Computed values

crystal	space group	system	theory	remark	result
cubic Sc2O3	Ia-3	C(i)	r2SCAN with HSE06 band edges	a lower state may be missing; an unsure finite-size correction; such peaks were too low in GaN	emission peak if radiative (electron capture at charge +4) 1.28 eV
h-BN	P63/mmc	Cu on B's site	r2SCAN+rVV10 with HSE06 band edges	such peaks were too low in GaN; this method missed its lab check on levels	emission peak if radiative (hole capture at charge -1) 2.72 eV
monoclinic HfO2	-	H(O), at the 4e position, surrounded by 3 hafnium and 1 oxygen atoms averaging 2.19 Å away	r2SCAN with HSE06 band edges + a polaron self-interaction correction	a charge may not be stable; such peaks were too low in GaN; this method missed its lab check on levels	emission peak if radiative (hole capture at charge 0) 4.14 eV
2H-MoSe2	P6_3/mmc	La(Mo)	r2SCAN+rVV10 with HSE06 band edges	the carriers may be the host's own; not converged with the cell's size; such peaks were too low in GaN; this method missed its lab check on levels	emission peak if radiative (electron capture at charge 0) 0.92 eV
HfZrO4	P-1	Al on Zr's site, an ordered alloy	r2SCAN with HSE06 band edges + a polaron self-interaction correction	a charge may not be stable; such peaks were too low in GaN; this method missed its lab check on levels	emission peak if radiative (electron capture at charge 0) 2.89 eV
indium aluminum nitride (InAl7N8)	Cm	Co(In), atomically ordered alloy	r2SCAN with HSE06 band edges	such peaks were too low in GaN; this method missed its lab check on levels	emission peak if radiative (hole capture at charge -1) 1.94 eV
wurtzite CdS	P6_3mc	Co(i)	r2SCAN+rVV10 with HSE06 band edges	a lower state may be missing; such peaks were too low in GaN	emission peak if radiative (electron capture at charge +2) 0.94 eV
alpha-AlF3	-	Cu(i)	r2SCAN with HSE06 band edges	a lower state may be missing; an unsure finite-size correction; such peaks were too low in GaN	emission peak if radiative (electron capture at charge +2) 5.74 eV
trigonal LiNbO3	-	Ta(i)	r2SCAN with HSE06 band edges	a lower state may be missing; an unsure finite-size correction; a charge may not be stable; the guest may have taken a host atom's site; such peaks were too low in GaN	emission peak if radiative (hole capture at charge +4) 3.29 eV
3C-SiC	-	Zn(C)	r2SCAN with HSE06 band edges	such peaks were too low in GaN	emission peak if radiative (electron capture at charge +2) 0.83 eV
WO3	P21/c	interstitial Cl	r2SCAN with HSE06 band edges	a lower state may be missing; such peaks were too low in GaN	emission peak if radiative (hole capture at charge -1) 1.10 eV
Si2ON2	Cmc2_1	Fe(i)	r2SCAN with HSE06 band edges	a lower state may be missing; an unsure finite-size correction; such peaks were too low in GaN	emission peak if radiative (electron capture at charge +2) 3.30 eV